Task: estimate the ωB97X-D3(BJ) result for gaseous Rh(O2CH)3⁺ (doublet, cation of: tris(formato)rhodium).
Answer: Rh(center)–O(ligand) distance 1.999 Å, minimum bond angle θ(O–Rh–O) 65 ° and maximum bond angle θ(O-Rh-O) 167 °

Q: What does RPBE//rev-vdW-DF2 give for SiCl2CH3(a) → CH3(a) + SiCl2(a) at the Si-terminated CoSi2(111) surface (remark: not checked against measurements)?
A: The surface reaction energy ΔE, each adsorbate in its own cell is 0.09 eV.

Q: What does r2SCAN+rVV10 give for w-AlN with 12.5% of the cation sites occupied by Mg and 12.5% by Zr (dopants in every other c-plane only) (Al36Mg6Zr6N48 supercell, zero stress)?
A: The open-circuit LA velocity along c, vL^D is 9.42 km s⁻¹.

Q: What does r2SCAN+rVV10 give for the reaction Si-O + HF → Si-F + H-O of one molecule with one Si-O bond in a-SiO2 with a low mass density (product state for one 1.61 Å Si–O bond chosen for a low-energy transition state, attacked Si bonded to 4 O, leaving O bonded to 2 Si with a bond angle of 125°) (remark: the glass is a bond-switching model)?
A: The distance between the attacked Si and the leaving O is 2.94 Å, the distance of the molecule's fluorine atom from the attacked silicon atom is 1.58 Å, the F(molecule)–H(transferred) distance is 2.23 Å and the O···H distance (leaving atom to transferred atom) is 0.97 Å.

Q: What does harmonic transition-state theory on rev-vdW-DF2 give for the reaction WO2Cl2* + SiI3* → WO2Cl* + SiClI3* on Si-terminated tetragonal WSi2(112) (remark: this method missed its lab check on barriers; an adsorbate has partly split; only an estimate, as no saddle converged; further bonds break past the saddle)?
A: The base-10 logarithm of the per-site reverse rate constant in s⁻¹ at 300 °C and unit coverages is 4.6.

Task: estimate the B2GP-PLYP-D3(BJ)//ωB97X-D3(BJ) result for the gas-phase ion-pair formation e⁻ + TaCl2(NH2) → TaCl2⁺ + NH2⁻ + e⁻ (remark: not checked against measurements; a ground state's spin is unsure).
Answer: Eth (thermochemical, 0 K) 11.54 eV

Task: estimate the transition-state theory with Eckart tunneling on PBE0-D3(BJ)//ωB97X-D3(BJ) result for the bimolecular gas-phase abstraction step SiH3 + AlF3 → SiH3F + AlF2.
Answer: decadic logarithm of the reaction rate constant in cm³ per molecule per second at 100 °C in the high-pressure limit -13.0, decadic logarithm of the reaction rate constant in cm³ per molecule per second at 200 °C in the high-pressure limit -13.0, decadic logarithm of the reaction rate constant in cm³ per molecule per second at 300 °C in the high-pressure limit -12.9 and decadic logarithm of the reaction rate constant in cm³ per molecule per second at 400 °C in the high-pressure limit -12.8

Q: What does PBE0-D3(BJ)//ωB97X-D3(BJ) give for the gas-phase dissociation W(CO)2(PH3) → W(CO)(PH3) + CO (remark: not checked against measurements)?
A: The BDE at 0 K is 2.93 eV.

Q: What does r2SCAN give for magnesium hopping between interstitial positions in GaAs (path: the lowest for long-range travel, charge +2)?
A: The E_mig is 0.85 eV.

Q: What does r2SCAN-D4//ωB97X-D3(BJ) give for the gas-phase dissociative ionization e⁻ + InMe2Cl → InMeCl⁺ + CH3 + 2 e⁻ (remark: not checked against measurements)?
A: The Eth (thermochemical, 0 K) is 9.41 eV.

Q: What does HSE06 give for oxygen vacancy in amorphous indium–gallium oxide (In:Ga atomic ratio 1:5) (180-atom model no. 3) (remark: a learned potential made the glass; not checked against measurements; the RPA puts such levels lower in energy)?
A: The (+2/0) charge transition level below the conduction band minimum, between the most stable site of each charge state is -0.07 eV.

Q: What does r2SCAN+rVV10//rev-vdW-DF2 give for CpH adsorbed on Mo/Si-terminated tetragonal MoSi2(110) (remark: the same calculation in rev-vdW-DF2 missed its lab check on binding energies)?
A: The adsorption free energy in the harmonic approximation at 200 °C and 10 Pa is -0.50 eV, the adsorption free energy in the harmonic approximation at 300 °C and 10 Pa is -0.21 eV and the adsorption free energy in the harmonic approximation at 400 °C and 10 Pa is 0.08 eV.

Task: estimate the r2SCAN+rVV10 result for the reaction Ru(tmm)(CO)3 → Ru(tmm)(CO)2* + CO* (Ru(tmm)(CO)3 = tricarbonyl(trimethylenemethane)ruthenium) at a full inhibitor layer of iodoethane (bound by EtI → C2H5* + I*; 2.7 per nm²) on clean Cu(111) surface (slab cell with a surface area of 1.48 nm²) (remark: not checked against measurements).
Answer: ΔEr for forming the adsorbed products from the non-interacting reactants 0.00 eV

Q: What does r2SCAN + Landauer transport give for interstitial C at the asymmetric 52.2° grain boundary (3 -4 0)/(2 -11 10) (Σ75) in fcc Rh (site ranked 73 of 141 from the most stable by a learned potential, 0.92 solute atoms per nm²) (remark: this method missed its lab check on pure metals' clean boundaries)?
A: The RA_doped − RA_clean is 0.013 fΩ m², the RA is 0.427 fΩ m², the average electron reflection coefficient, incident from the (3 -4 0) grain is 50.1 %, the average electron reflection coefficient, incident from the (2 -11 10) grain is 49.6 % and the Landauer conductance per unit cross-sectional area is 1.167 ×10¹⁵ S/m².

Task: estimate the r2SCAN+rVV10//rev-vdW-DF2 result for Al(CH3CH(CH2)CH3)(acac) adsorbed on Al/Rh-terminated RhAl(110) (acac: acetylacetonate) (remark: the same calculation in rev-vdW-DF2 missed its lab check).
Answer: E_form using solid Al and CH4, H2O and H2 gases as references 4.60 eV

Task: estimate the r2SCAN result for Rh on Ru's site in amorphous Ru50Zr50 (mean over sites) (remark: not checked against measurements; a learned potential made the glass; sites were chosen for an easy hop of the host's atom).
Answer: binding energy with an adjacent ruthenium vacancy, positive when binding is favorable -0.01 eV and barrier to jump into a neighbouring Ru vacancy 0.92 eV

Q: What does HSE06 on r2SCAN geometries give for a Ga atom (bonded to 5 O; 3.71 Å from the defect) at an O vacancy holding two H (charge 0; as two H on metals; the missing O was bonded to 1 In and 2 Ga; nearest metals Ga at 1.9 Å, Ga at 2.0 Å, In at 2.2 Å, In at 3.2 Å and Ga at 3.2 Å) in a-InGaO (In:Ga = 1:1) (remark: such values missed their lab check; a learned potential made the glass)?
A: The ⁷¹Ga quadrupole coupling constant (C_Q) is 17.0 MHz.

Q: What does ωB97X-D3(BJ) give for gaseous SbHMe2⁺ (doublet, cation of: hydridodimethylantimony)?
A: The zero-point energy correction is 2.185 eV.

Q: What does HSE06+rVV10 on r2SCAN+rVV10 geometries give for one Bi atom on substrate-free graphene with a hexagonal six-atom vacancy whose 6 undercoordinated edge atoms are exchanged for O (remark: not checked against measurements; the top is a crossing of two electronic states)?
A: The Eb for penetration through the sheet, from the landing site is 1.40 eV.

Q: What does ωB97M-V//ωB97X-D3(BJ) give for the gas-phase ion-pair formation e⁻ + InH(OMe)2 → InH(OMe)⁻ + OCH3⁺ (rearranged) + e⁻ (remark: not checked against measurements)?
A: The Eth (thermochemical, 0 K) is 8.42 eV.

Q: What does rev-vdW-DF2 give for AlBr* → Al* + Br* on Al-terminated Al3Ta(110) (remark: this method missed its lab check; the surface itself rearranges; the saddle is mainly another motion than the bond's breaking)?
A: The forward activation barrier from the adsorbed reactant is 0.14 eV.

Task: estimate the PBEsol on r2SCAN geometries result for an interstitial Sr in organosilicate glass (SiCOH) with CH2 making up a quarter of the inter-silicon bridges (charge state 0, averaged over the lowest-energy site in each cell) (remark: not checked against measurements; the glass is a bond-switching model).
Answer: solution energy referenced to bulk Sr 0.05 eV and solution energy relative to a free Sr atom -1.76 eV

Q: What does r2SCAN+rVV10 give for a shorted parallel-plate capacitor made of (0001)-oriented WZ AlN and (111)-oriented, titanium-terminated TiN electrodes (10 cation planes thick, rock-salt TiN strained to fit the film, abrupt single-domain model, at the interface that the polarization points toward) (remark: not checked against measurements; the film reconstructed here)?
A: The number of contacts per unit area between film Al and electrode Ti atoms is 36.0 per nm², the min. contact length (film Al to electrode Ti) is 2.88 Å and the mean contact distance between the film's aluminum and the electrode's titanium atoms is 2.88 Å.

Task: estimate the scalar-relativistic LDA result for the I–Ir pair (neutral atoms, isolated) (lowest state found, E(AB) − E(A) − E(B)) (remark: not checked against measurements; lacks spin-orbit coupling, which matters here).
Answer: interaction energy at a separation of 2 Å -1.787 eV and interaction energy at a separation of 2.2 Å -3.635 eV